First-principles data

* the gas-phase ligand exchange AlH(CH3)2 + Zn(C2H5)2 → AlH(C2H5)(CH3) + Zn(C2H5)(CH3): transition-state theory with Eckart tunneling on r2SCAN-D4//ωB97X-D3(BJ) (remark: not checked against measurements; part of the path wasn't followed, so the barrier may be higher; overstated, as the saddle lies below the reactants; another path may be far faster) log10(k∞/cm³ molecule⁻¹ s⁻¹) at 100 °C -9.6, log10(k∞/cm³ molecule⁻¹ s⁻¹) at 200 °C -10.4, log10(k∞/cm³ molecule⁻¹ s⁻¹) at 300 °C -11.2, log10(k∞/cm³ molecule⁻¹ s⁻¹) at 400 °C -11.7
* gas-phase oxidative addition Ru(tmm)(CO)2 + HI → RuH(tmm)I(CO)2, tmm: trimethylenemethane: transition-state theory with Eckart tunneling on PW6B95-D3(BJ)//ωB97X-D3(BJ) (remark: the same calculation in ωB97M-V missed its lab check on rates; in ωB97M-V at 300 °C it's limited by the product's own Gibbs energy, so only an upper bound; a species has a lower, rearranged form; needs a change of spin, so may be far slower; overstated, as the saddle lies below the reactants; may be far slower at low pressure; a species is a high-lying triplet, not what would really form) log10 k_HPL (singlet pathway, T = 100 °C, k in cm³/molecule/s) -18.1, log10 k_HPL (singlet pathway, T = 200 °C, k in cm³/molecule/s) -16.8, log10 k_HPL (singlet pathway, T = 300 °C, k in cm³/molecule/s) -15.8, log10 k_HPL (singlet pathway, T = 400 °C, k in cm³/molecule/s) -15.2
* the gas-phase abstraction ZnCl2 + CH3 → ZnCl + CH3Cl: transition-state theory with Eckart tunneling on CCSD(T)//ωB97X-D3(BJ) (remark: this method's rates of abstraction were about tenfold off measurements; its basis overbinds saddles with such heavy atoms, so the barrier is probably too low) log10(k∞/cm³ molecule⁻¹ s⁻¹) at 100 °C -26.5, log10(k∞/cm³ molecule⁻¹ s⁻¹) at 200 °C -23.3, log10(k∞/cm³ molecule⁻¹ s⁻¹) at 300 °C -21.2, log10(k∞/cm³ molecule⁻¹ s⁻¹) at 400 °C -19.7
* gas-phase abstraction Si(CH3)3(N(CH3)2) + CH3 → Si(CH3)3(N(CH2)(CH3)) + CH4: transition-state theory with Eckart tunneling on PW6B95-D3(BJ)//ωB97X-D3(BJ) log10(k∞/cm³ molecule⁻¹ s⁻¹) at 100 °C -15.5, log10(k∞/cm³ molecule⁻¹ s⁻¹) at 200 °C -15.0, log10(k∞/cm³ molecule⁻¹ s⁻¹) at 300 °C -14.6, log10(k∞/cm³ molecule⁻¹ s⁻¹) at 400 °C -14.3
* bimolecular gas-phase exchange RuF5 + SiH2Cl2 → RuClF4 + SiH2ClF: transition-state theory with Eckart tunneling on PBE0-D3(BJ)//ωB97X-D3(BJ) (remark: not checked against measurements; overstated, as the saddle lies below the reactants) log10(k∞/cm³ molecule⁻¹ s⁻¹) at 100 °C -9.6, log10(k∞/cm³ molecule⁻¹ s⁻¹) at 200 °C -9.9, log10(k∞/cm³ molecule⁻¹ s⁻¹) at 300 °C -10.6, log10(k∞/cm³ molecule⁻¹ s⁻¹) at 400 °C -11.2
* the gas-phase reaction MoH2Cp2 + Si(NH2)4 → MoH2(NHSi(NH2)3)Cp + CpH, second reactant: a molecular model of an amino group; surface modeled: silicon nitride: transition-state theory with Eckart tunneling on PW6B95-D3(BJ)//ωB97X-D3(BJ) (remark: not checked against measurements; another of the model's groups binds in the highest saddle, which may lie too low) log10(k∞/cm³ molecule⁻¹ s⁻¹) at 100 °C -38.8, log10(k∞/cm³ molecule⁻¹ s⁻¹) at 200 °C -33.9, log10(k∞/cm³ molecule⁻¹ s⁻¹) at 300 °C -30.7, log10(k∞/cm³ molecule⁻¹ s⁻¹) at 400 °C -28.4
* gas-phase reaction Si(OCH3)3(CH2CH2CH3) + Si(O)(OSiH3)3 → Si(OCH3)3(CH2CH2CH2) + Si(OH)(OSiH3)3, second reactant: a molecular model of a non-bridging oxygen, which is an Si-O radical; surface modeled: silica: transition-state theory with Eckart tunneling on r2SCAN-D4//ωB97X-D3(BJ) (remark: not checked against measurements; overstated, as the saddle lies below the reactants) log10(k∞/cm³ molecule⁻¹ s⁻¹) at 100 °C -11.8, log10(k∞/cm³ molecule⁻¹ s⁻¹) at 200 °C -13.0, log10(k∞/cm³ molecule⁻¹ s⁻¹) at 300 °C -13.8, log10(k∞/cm³ molecule⁻¹ s⁻¹) at 400 °C -14.3
* the gas-phase ligand exchange RhCp(CO)2 + Al(CH3)3 → Rh(CH3)(CO)2 + Al(CH3)2Cp: transition-state theory with Eckart tunneling on PBE0-D3(BJ)//ωB97X-D3(BJ) (remark: not checked against measurements; in ωB97M-V at 300 °C it's limited by the products' separation, so only an upper bound; part of the path wasn't followed, so the barrier may be higher) log10(k∞/cm³ molecule⁻¹ s⁻¹) at 100 °C -29.0, log10(k∞/cm³ molecule⁻¹ s⁻¹) at 200 °C -24.6, log10(k∞/cm³ molecule⁻¹ s⁻¹) at 300 °C -21.8, log10(k∞/cm³ molecule⁻¹ s⁻¹) at 400 °C -20.2
* the gas-phase reaction HF + cyclo[CH2SiH2CH2SiH2] → CH3SiH2CH2SiH2F, second reactant: a molecular model of a carbosilane ring of two Si; surface modeled: a low-k organosilicate: transition-state theory with Eckart tunneling on CCSD(T)//ωB97X-D3(BJ) (remark: not checked against measurements) log10(k∞/cm³ molecule⁻¹ s⁻¹) at 100 °C -28.3, log10(k∞/cm³ molecule⁻¹ s⁻¹) at 200 °C -25.0, log10(k∞/cm³ molecule⁻¹ s⁻¹) at 300 °C -22.8, log10(k∞/cm³ molecule⁻¹ s⁻¹) at 400 °C -21.3
* bimolecular gas-phase exchange Ta(CH3)3Cl2 + Si2H6 → TaH(CH3)2Cl2 + CH3SiH2SiH3: transition-state theory with Eckart tunneling on ωB97M-V//ωB97X-D3(BJ) (remark: not checked against measurements) log10(k∞/cm³ molecule⁻¹ s⁻¹) at 100 °C -31.7, log10(k∞/cm³ molecule⁻¹ s⁻¹) at 200 °C -28.2, log10(k∞/cm³ molecule⁻¹ s⁻¹) at 300 °C -25.9, log10(k∞/cm³ molecule⁻¹ s⁻¹) at 400 °C -24.3
* gas-phase reaction Ti(N(CH3)2)4 + C6H5OH → Ti(OC6H5)(N(CH3)2)3 + HN(CH3)2, second reactant: a molecular model of a phenolic hydroxyl; surface modeled: an oxidised carbon mask, or a resist: transition-state theory with Eckart tunneling on r2SCAN-D4//ωB97X-D3(BJ) (remark: not checked against measurements; overstated, as the saddle lies below the reactants) log10(k∞/cm³ molecule⁻¹ s⁻¹) at 100 °C -12.8, log10(k∞/cm³ molecule⁻¹ s⁻¹) at 200 °C -13.5, log10(k∞/cm³ molecule⁻¹ s⁻¹) at 300 °C -14.0, log10(k∞/cm³ molecule⁻¹ s⁻¹) at 400 °C -14.3
* bimolecular gas-phase exchange NbCl5 + SiH2Cl2 → NbHCl4 + SiHCl3: transition-state theory with Eckart tunneling on r2SCAN-D4//ωB97X-D3(BJ) (remark: not checked against measurements) log10(k∞/cm³ molecule⁻¹ s⁻¹) at 100 °C -24.2, log10(k∞/cm³ molecule⁻¹ s⁻¹) at 200 °C -22.3, log10(k∞/cm³ molecule⁻¹ s⁻¹) at 300 °C -21.0, log10(k∞/cm³ molecule⁻¹ s⁻¹) at 400 °C -20.0
* the gas-phase reaction Si(CH3)3(N(CH3)2) + cyclo[OSiH2OSiH2OSiH2] → Si(CH3)3(OSiH2OSiH2OSiH2N(CH3)2), second reactant: a molecular model of a siloxane ring of three Si; surface modeled: silica: transition-state theory with Eckart tunneling on PW6B95-D3(BJ)//ωB97X-D3(BJ) (remark: not checked against measurements) log10(k∞/cm³ molecule⁻¹ s⁻¹) at 100 °C -29.8, log10(k∞/cm³ molecule⁻¹ s⁻¹) at 200 °C -27.0, log10(k∞/cm³ molecule⁻¹ s⁻¹) at 300 °C -25.1, log10(k∞/cm³ molecule⁻¹ s⁻¹) at 400 °C -23.8
* gas-phase reaction Si(CH3)2(N(CH3)2)2 + SiF(OH)(OSiH3)2 → Si(CH3)2(N(CH3)2)(OSiF(OSiH3)2) + HN(CH3)2, second reactant: a molecular model of a silanol beside a fluoride; surface modeled: silica: transition-state theory with Eckart tunneling on ωB97M-V//ωB97X-D3(BJ) (remark: not checked against measurements; part of the path wasn't followed, so the barrier may be higher) log10(k∞/cm³ molecule⁻¹ s⁻¹) at 100 °C -21.1, log10(k∞/cm³ molecule⁻¹ s⁻¹) at 200 °C -20.5, log10(k∞/cm³ molecule⁻¹ s⁻¹) at 300 °C -20.1, log10(k∞/cm³ molecule⁻¹ s⁻¹) at 400 °C -19.8
* gas-phase reaction WF6 + C6H5OH → W(OC6H5)F5 + HF, second reactant: a molecular model of a phenolic hydroxyl; surface modeled: an oxidised carbon mask, or a resist: transition-state theory with Eckart tunneling on ωB97M-V//ωB97X-D3(BJ) (remark: not checked against measurements) log10(k∞/cm³ molecule⁻¹ s⁻¹) at 100 °C -24.9, log10(k∞/cm³ molecule⁻¹ s⁻¹) at 200 °C -22.9, log10(k∞/cm³ molecule⁻¹ s⁻¹) at 300 °C -21.5, log10(k∞/cm³ molecule⁻¹ s⁻¹) at 400 °C -20.6
* bimolecular gas-phase exchange Ir(CH2CHCH2)(CO)3 + AlH3 → IrH(CO)3 + AlH2(CH2CHCH2): transition-state theory with Eckart tunneling on r2SCAN-D4//ωB97X-D3(BJ) (remark: not checked against measurements) log10(k∞/cm³ molecule⁻¹ s⁻¹) at 100 °C -13.4, log10(k∞/cm³ molecule⁻¹ s⁻¹) at 200 °C -13.3, log10(k∞/cm³ molecule⁻¹ s⁻¹) at 300 °C -13.2, log10(k∞/cm³ molecule⁻¹ s⁻¹) at 400 °C -13.2
* gas-phase protolysis WH2Cp2 + HCOOH → WH(HCOO)Cp2 + H2: transition-state theory with Eckart tunneling on PW6B95-D3(BJ)//ωB97X-D3(BJ) (remark: the same calculation in ωB97M-V missed its lab check on rates) log10(k∞/cm³ molecule⁻¹ s⁻¹) at 100 °C -33.9, log10(k∞/cm³ molecule⁻¹ s⁻¹) at 200 °C -29.7, log10(k∞/cm³ molecule⁻¹ s⁻¹) at 300 °C -26.9, log10(k∞/cm³ molecule⁻¹ s⁻¹) at 400 °C -24.9
* gas-phase reaction SiCl3(CH2CH2CH3) + cyclo[NHSiH2NHSiH2] → SiCl2(CH2CH2CH3)(NHSiH2NHSiH2Cl), second reactant: a molecular model of a silazane ring of two Si; surface modeled: silicon nitride: transition-state theory with Eckart tunneling on ωB97M-V//ωB97X-D3(BJ) (remark: not checked against measurements; a structure keeps a stray imaginary mode; part of the path wasn't followed, so the barrier may be higher) log10(k∞/cm³ molecule⁻¹ s⁻¹) at 100 °C -20.5, log10(k∞/cm³ molecule⁻¹ s⁻¹) at 200 °C -19.5, log10(k∞/cm³ molecule⁻¹ s⁻¹) at 300 °C -18.9, log10(k∞/cm³ molecule⁻¹ s⁻¹) at 400 °C -18.5
* gas-phase ligand exchange Rh(acac)(cod) + BH3 → RhH(cod) + BH2OC(CH3)(CHC(CH3)(O)), acac: acetylacetonate, cod: 1,5-cyclooctadiene: transition-state theory with Eckart tunneling on r2SCAN-D4//ωB97X-D3(BJ) (remark: not checked against measurements; a lower saddle may exist; overstated, as the saddle lies below the reactants) log10(k∞/cm³ molecule⁻¹ s⁻¹) at 100 °C -13.7, log10(k∞/cm³ molecule⁻¹ s⁻¹) at 200 °C -13.7, log10(k∞/cm³ molecule⁻¹ s⁻¹) at 300 °C -13.6, log10(k∞/cm³ molecule⁻¹ s⁻¹) at 400 °C -13.6
* gas-phase reaction WCl5 + Si(OCH3)(OSiH3)3 → W(CH3O)Cl4 + SiCl(OSiH3)3, second reactant: a molecular model of a methoxy group; surface modeled: silica: transition-state theory with Eckart tunneling on PW6B95-D3(BJ)//ωB97X-D3(BJ) (remark: not checked against measurements; strong spin-orbit coupling is left out) log10(k∞/cm³ molecule⁻¹ s⁻¹) at 100 °C -20.4, log10(k∞/cm³ molecule⁻¹ s⁻¹) at 200 °C -19.8, log10(k∞/cm³ molecule⁻¹ s⁻¹) at 300 °C -19.3, log10(k∞/cm³ molecule⁻¹ s⁻¹) at 400 °C -19.0
* the gas-phase silylation Si(CH3)4 + Si2H6 → CH3Si(CH3)2SiH3 + SiH3CH3: transition-state theory with Eckart tunneling on r2SCAN-D4//ωB97X-D3(BJ) (remark: not checked against measurements) log10(k∞/cm³ molecule⁻¹ s⁻¹) at 100 °C -62.5, log10(k∞/cm³ molecule⁻¹ s⁻¹) at 200 °C -52.4, log10(k∞/cm³ molecule⁻¹ s⁻¹) at 300 °C -45.7, log10(k∞/cm³ molecule⁻¹ s⁻¹) at 400 °C -41.1
* bimolecular gas-phase exchange MoOCl4 + SiH(CH3)3 → MoH(O)Cl3 + SiCl(CH3)3: transition-state theory with Eckart tunneling on r2SCAN-D4//ωB97X-D3(BJ) (remark: not checked against measurements) log10(k∞/cm³ molecule⁻¹ s⁻¹) at 100 °C -22.4, log10(k∞/cm³ molecule⁻¹ s⁻¹) at 200 °C -20.8, log10(k∞/cm³ molecule⁻¹ s⁻¹) at 300 °C -19.8, log10(k∞/cm³ molecule⁻¹ s⁻¹) at 400 °C -19.0
* the gas-phase ligand exchange HfF4 + Al(C2H5)3 → Hf(C2H5)F3 + Al(C2H5)2F: transition-state theory with Eckart tunneling on PBE0-D3(BJ)//ωB97X-D3(BJ) (remark: not checked against measurements; one step's saddle wasn't found in DFT; overstated, as the saddle lies below the reactants; the pair may be trapped as a complex) log10(k∞/cm³ molecule⁻¹ s⁻¹) at 100 °C -10.0, log10(k∞/cm³ molecule⁻¹ s⁻¹) at 200 °C -10.3, log10(k∞/cm³ molecule⁻¹ s⁻¹) at 300 °C -11.0, log10(k∞/cm³ molecule⁻¹ s⁻¹) at 400 °C -11.5
* gas-phase reaction MoCl5 + Si(OH)(OSiH3)3 → Mo(OH)Cl4 + SiCl(OSiH3)3, second reactant: a molecular model of a lone silanol; surface modeled: silica: transition-state theory with Eckart tunneling on PBE0-D3(BJ)//ωB97X-D3(BJ) (remark: not checked against measurements) log10(k∞/cm³ molecule⁻¹ s⁻¹) at 100 °C -23.7, log10(k∞/cm³ molecule⁻¹ s⁻¹) at 200 °C -22.5, log10(k∞/cm³ molecule⁻¹ s⁻¹) at 300 °C -21.6, log10(k∞/cm³ molecule⁻¹ s⁻¹) at 400 °C -21.0